Fr2RbSb(0001) slab in P63/mmc, 12.0-Å-thick slab
functional: HISS
remark: doubtful: this k-mesh is coarse for a metal
E_vac − E_VBM: 2.1 eV

In3AsS3(010) slab in Cm, 8.1-Å-thick slab
functional: DFT (PBEsol)
E_vac − E_VBM: 5.9 eV

rutile-type silicon(IV) oxide(110) slab, 8.9-Å-thick slab
functional: DFT-LDA
E_vac − E_VBM: 8.0 eV
measured: SiO2 (amorphous): ionisation energy 9.4 eV

BaLaNO(010) slab in Pca21, 8.6-Å-thick slab
functional: DFT (r2SCAN)
E_vac − E_VBM: 1.6 eV

Cs2HOCl(010) slab in P21/m, 9.3-Å-thick slab
functional: revTPSS
E_vac − E_VBM: 4.7 eV

Ga5N2P2Sb in R3m, (11-20) surface, 5.5 Å film
functional: HISS+SOC
remark: doubtful: this k-mesh is coarse for a metal
E_vac − E_VBM: 5.1 eV

Cs2Rb2OAt2(100) slab in I4/mmm, 5.7-Å-thick slab
functional: hybrid DFT (HSE06)
E_vac − E_VBM: 3.8 eV

ZnMoF6 in C2/m, two-dimensional crystal, thickness 1 layer
functional: hybrid DFT (HSE06)
E_vac − E_VBM: 7.8 eV

In2Al3P2As3 in Imm2, (100) surface, 8.1 Å film
functional: hybrid DFT (HSE06)
E_vac − E_VBM: 5.6 eV

In2Ga2N3As(11-20) slab in R3m, 7.1-Å-thick slab
functional: hybrid DFT (HSE06)
remark: doubtful: this k-mesh is coarse for a metal
E_vac − E_VBM: 5.3 eV

SnGe3S2Se2(11-20) slab in R3m, 9.8-Å-thick slab
functional: HSEsol
E_vac − E_VBM: 4.8 eV

HgPF6Br in P1, two-dimensional crystal, 2L
functional: HSE06+D3
remark: doubtful
E_vac − E_VBM: 11.1 eV

ordered In0.8Al0.2As(100) slab in I-4, 19.0-Å-thick slab
functional: hybrid DFT (HSE06)
E_vac − E_VBM: 5.0 eV

cesium tetrahydroborate (CsBH4) in F-43m, (001) facet, 10.8-Å-thick slab
functional: r2SCAN+D3(BJ)
E_vac − E_VBM: 6.7 eV

GaAl3P3As(11-20) slab in P3m1, 3.9-Å-thick slab
functional: HISS
E_vac − E_VBM: 6.6 eV

LiGaSi2O6 clinopyroxene(001) slab in C2/c, 7.4-Å-thick slab
functional: DFT (r2SCAN)
E_vac − E_VBM: 6.5 eV